compound & symmetry & method & result \\
\hline
Zr6VSb2 & P-62m & r²SCAN & ρλ along the worst axis 38.5 ×10⁻¹⁶ Ω m² \\
SrLaSn6 & P4/mmm & r²SCAN & optical dielectric constant (real part, 633 nm) -25; imaginary dielectric function ε2(633 nm) 20 \\